DFT results

We ran RPBE//r²SCAN+rVV10 on the etch step (*N)2SnF2 + HF(g) → (*N)SnF3···*NH (HF adding across the Sn-N back bond; once the site has reacted with 1 HF; Sn in place of the reacting Si atom; the site also has a dative bond to *NH2) on β-Si₃N₄(0001) (NH₂: 6.0 nm⁻², NH: 6.0 nm⁻²) (1.50 nm² cell) (remark: r2SCAN+rVV10 missed its lab check on barriers) and found that its forward barrier from the adsorbed state is 0.55 eV, its transition-state energy relative to the separated reactants is 0.10 eV and its backward activation energy Ea,b is 0.29 eV.
When the reaction Al-O + H2 → Al-H + H-O of one molecule with one Al-O bond in a-LaAlO₃ (at one 1.81 Å bond picked as typical, with the attacked Al bonded to 5 O, and the leaving O to 2 Al and 1 La at angles of 114° and 125° to the bond) is calculated with r²SCAN+rVV10 (remark: barely checked against measurements; a learned potential made the glass; other bonds change too; probably about 0.2 eV too low, to judge by coupled cluster on molecules; the search is unsure in glasses with a metal; includes the molecule's move from another atom, where it may react more easily; the attacked bond doesn't fully break), the reaction barrier measured from the molecule's most stable state beside the bond is 1.55 eV.